| compound | space group | theory | remark | result |
|---|---|---|---|---|
| Ra2PmPtO6 | Fm-3m | r2SCAN | 4f levels left out | total magnetization excluding 4f moments 1 μB per formula unit; magnetization excluding 4f moments 0.074 T; percent spin polarization at the Fermi level excluding 4f moments -100 |
| HoCoSi | Pnma, #62 | r2SCAN | - | total magnetization excluding 4f moments 0.00 μB per formula unit |
| Cs₃PmU₂S₆ | C2/m, #12 | r2SCAN+rVV10 | 4f levels left out | total magnetization excluding 4f moments 6 μB per formula unit; magnetization excluding 4f moments 0.19 T; percent spin polarization at the Fermi level excluding 4f moments 96 |
| TbV₄Fe₈ | I4/mmm, #139 | r2SCAN | - | total magnetization excluding 4f moments 11.06 μB per formula unit; magnetization excluding 4f moments 0.73 T; percent spin polarization at the Fermi level excluding 4f moments 48 |